Calculated properties

Q: What does PBEsol give for HfGeTe (P4/nmm) (DFT-r2SCAN optimised crystal structure)?
A: The a-axis ρ₀λ figure of merit in the constant-mean-free-path approximation is 21.2 ×10⁻¹⁶ Ω m², the ρ₀λ product along c (constant mean free path approximation) is 211 ×10⁻¹⁶ Ω m² and the resistivity-mean free path product ρλ in the constant-λ approximation (from the orientationally averaged conductivity) is 30.2 ×10⁻¹⁶ Ω m².

Q: What does r²SCAN give for LaNi4B (P6/mmm) (r2SCAN structure)?
A: The a-axis ρ₀λ figure of merit in the constant-mean-free-path approximation is 30.5 ×10⁻¹⁶ Ω m², the ρ₀λ product along c (constant mean free path approximation) is 8.83 ×10⁻¹⁶ Ω m² and the resistivity-mean free path product ρλ in the constant-λ approximation (from the orientationally averaged conductivity) is 16.8 ×10⁻¹⁶ Ω m².